{"compound": "clean monoclinic HfO2(-111)", "system": "ordered monolayer of the phosphonic acid C11H23O3P (R-PO(OH)2 → RPO3H* + H*, R = undec-10-enyl, H* on a surface anion), areal density 2.29 nm⁻², 1-molecule supercell", "method": "rev-vdW-DF2", "remark": "protons moved, so the layer isn't quite the equation's product", "number of gauche bonds in the tails [per cell]": 0, "mean number of bonds to the surface [per molecule]": 3, "mean bond length from the molecule's O to the surface's Hf [Å]": 2.16}
{"compound": "amorphous InGaZnO4 with a low mass density of 5.53 g cm⁻³", "system": "H atom (neighbours In at 1.78 Å (which has 3 O); nearest O at 2.73 and 2.77 Å) at an O vacancy holding one H (charge 0; as H on metal; the missing O was bonded to 4 In; nearest metals In at 2.1 Å, In at 2.2 Å, In at 2.6 Å, In at 2.7 Å and Ga at 3.6 Å)", "method": "r2SCAN meta-GGA", "remark": "not checked against measurements; a learned potential made the glass; this form is never the stable one in HSE06", "isotropic ¹H hyperfine coupling [MHz]": 70.2, "principal ¹H hyperfine value (smallest in size) [MHz]": 68.8, "principal ¹H hyperfine value (middle in size) [MHz]": 69.7, "principal ¹H hyperfine value (largest in size) [MHz]": 72.1}
{"compound": "zinc-blende Ge0.5Si0.5", "space_group": "F-43m", "system": "Zn interstitial (Zn_i), ordered model, charge q = 0, n_def = 1×10²⁰ cm⁻³", "method": "r2SCAN + T-matrix and Boltzmann transport", "remark": "this method missed its lab check; the real, disordered material conducts heat much less well", "lattice thermal conductivity at 200 K [W/(m K)]": 68.0, "lattice thermal conductivity at 400 K [W/(m K)]": 39.2, "lattice thermal conductivity at 600 K [W/(m K)]": 29.4}
{"compound": "Ir2ZnB2", "space_group": "I4/mmm", "system": "r2SCAN structure", "method": "DFT (PBEsol)", "ballistic conductance per area (across the (001) plane) [×10¹⁵ S/m²]": 0.0982, "ballistic conductance per area (across the (100) plane) [×10¹⁵ S/m²]": 0.261, "ballistic conductance per area (across the (110) plane) [×10¹⁵ S/m²]": 0.267, "ballistic conductance per area (across the (101) plane) [×10¹⁵ S/m²]": 0.254, "ballistic conductance per area (across the (111) plane) [×10¹⁵ S/m²]": 0.265}
{"compound": "a regular O atom near the interface of amorphous Al2O3 on amorphous InGaZnO4", "system": "0.2 Å into the amorphous InGaZnO4 from interface 1, total charge +1, reaction: O-H → H on another O, sought towards the channel's middle", "method": "r2SCAN meta-GGA", "remark": "one path at one site in one model; only H's modes are counted; not checked against measurements", "zero-point correction to the forward barrier (with hydrogen) [eV]": -0.143, "zero-point correction to the forward barrier (with deuterium) [eV]": -0.101, "zero-point correction to the reverse barrier (with hydrogen) [eV]": -0.144, "zero-point correction to the reverse barrier (with deuterium) [eV]": -0.102, "zero-point correction to the reaction energy (with hydrogen) [eV]": 0.001, "zero-point correction to the reaction energy (with deuterium) [eV]": 0.001}
{"compound": "originally adsorbate-free NiSi(010) (space group setting Pnma, shortest cell edge b) after an uptake of 21.3 H atoms/nm²", "system": "removal of one surface atom as SiH4(g), lateral cell area of 1.13 nm²", "method": "RPBE//r2SCAN+rVV10", "remark": "not checked against measurements; a rebuilt layer, which a real surface needn't reach; an upper bound; the starting surface has a lower form", "removal energy (at the easiest site found, with any ligands taken from the surface) [eV]": 0.40}
{"compound": "cubic zinc-blende GaN with 20.8% of the cations substituted by B", "system": "fully relaxed, single Ga38B10N48 SQS", "method": "DFT-LDA", "remark": "not checked against measurements", "energy relative to the wurtzite phase [meV per formula unit]": 24.2}
{"compound": "third transition state in the aqueous cleavage of the Si-N bond of Si(NH2)3-NHSiH3 (a cluster model of silicon nitride) by water (helped by NH4⁺)", "system": "3 further explicit waters, etchant at 1 mol/L, associative path; at this point: H transfer", "method": "B3LYP-D4/C-PCM", "Si-N distance (bond to the leaving group) [Å]": 1.772, "magnitude of the imaginary frequency [cm-1]": 802}
{"compound": "N-for-O substitution in amorphous In-Ga oxide with 1 In to every 5 Ga", "system": "O site, originally CN = 3 with r(O–Ga) = 1.84, 1.90, 1.98 Å", "method": "r2SCAN meta-GGA", "remark": "a learned potential made the glass; not checked against measurements, and a related check on crystals missed; the RPA puts such levels lower in energy; one site in one model; includes a lasting rearrangement of the glass", "transition level below conduction band (+1/-1) [eV]": 0.86}
{"compound": "gas-phase dissociation SiF3(OMe) → SiF2(OMe) + F", "method": "PBE0-D3(BJ)//ωB97X-D3(BJ)", "remark": "not checked against measurements", "bond dissociation energy at 0 K [eV]": 6.76}
{"compound": "decomposition Si3H8* → SiH3SiHSiH3* + H* over Ni-terminated δ-Ni2Si(100), indexed with b < a < c", "method": "optB88-vdW//rev-vdW-DF2", "remark": "the same calculation in rev-vdW-DF2 missed its lab check; an adsorbate has partly split; the barrier may be too low, as DFT didn't follow the whole path; it probably has a faster way to split", "activation barrier from the adsorbed reactant [eV]": 0.48}
{"compound": "elementary step CH3C(C)CC(CH3)CHO* + O* → CH3C(C)CC(CH3)CO* + OH* on Ru(10-11)", "method": "r2SCAN+rVV10//rev-vdW-DF2", "remark": "not checked against measurements", "reaction energy (each species adsorbed separately) [eV]": 0.05}
{"compound": "amorphous 1:3:6 indium-gallium-zinc oxide", "system": "O atom (of a hydroxyl; neighbours Zn at 1.95 Å (which has 4 O), Zn at 2.00 Å (4 O), Zn at 2.33 Å (5 O); H at 0.976 Å; 0.98 Å from the defect) at interstitial H (charge -1; as a hydroxyl; nearest metals Zn at 2.3 Å, Zn at 2.4 Å, Ga at 2.4 Å, Zn at 2.7 Å and Zn at 2.9 Å)", "method": "r2SCAN ΔSCF", "remark": "a learned potential made the glass; metals trap two of the electrons, and in HSE06 such forms are almost never as stable as charge +1; without the cell's charged background, about 0.2 eV higher per unit of positive charge", "core-level O 1s binding-energy shift (relative to its element's mean in the defect-free film) [eV]": 1.47}
{"compound": "HCOOH adsorbate on Cu(111)", "method": "r2SCAN+rVV10//rev-vdW-DF2", "remark": "the same calculation in rev-vdW-DF2 missed its lab check", "adsorption energy (negative if bound) [eV]": -0.62, "formation energy (against H2O(g), CH4(g) and H2(g)) [eV]": 1.63}
{"compound": "amorphous 3:1:1 indium-gallium-zinc oxide", "system": "O atom (bonded to 3 In; 3.40 Å from the defect) at interstitial H (charge -1; as H on metal; nearest metals In at 1.8 Å, Ga at 1.8 Å, In at 3.1 Å, Ga at 3.1 Å and In at 3.4 Å)", "method": "r2SCAN meta-GGA", "remark": "not checked against measurements; a learned potential made the glass; usually not the lowest form at this charge; without the cell's charged background, about 0.2 eV higher per unit of positive charge; with the core hole its sign may differ", "initial-state O 1s binding-energy shift (relative to its element's mean in the defect-free film) [eV]": -0.31, "initial-state O 1s binding-energy shift (relative to the same atom without the defect) [eV]": -0.03}
{"compound": "a-SiN:H with 20 at.% H (Si44N62H26 model)", "system": "reaction Si-H + HBr → Si-Br + H2 of one molecule with one Si-H bond, at one 1.48 Å bond picked for a low transition state, with the attacked Si bonded to H at 1.48, N at 1.72, N at 1.73 and N at 1.75 Å, and the leaving H to 1 Si, with the molecule beside it, before it reacts", "method": "r2SCAN+rVV10", "remark": "the glass is a bond-switching model", "distance from the attacked Si to the leaving H [Å]": 1.48, "distance from the attacked Si to the molecule's Br [Å]": 4.90, "distance from the molecule's Br to the transferred H [Å]": 1.48, "distance from the leaving H to the transferred H [Å]": 4.14}